Calculated properties

Q: What does PBEsol give for Co5Pd in P4/mmm (+1.5% biaxial strain in the (110) plane)?
A: The magnetic moment is 1.42 μB/atom.

Task: estimate the PBEsol+D3 result for monoclinic Mg2Sn2P3As in C2.
Answer: calculated bandgap 1.04 eV